Computed values

formula  symmetry  case  method  E_vac − E_CBM [eV]  experiment
Cd5S3SeTe  R3m  (11-20) surface, 4.2 Å film  DFT-r2SCAN  3.60  -
beta-Si3N4(0001)  -  t_film = 7.3 Å  HSE03  3.49  Si3N4 (amorphous): electron affinity 2 eV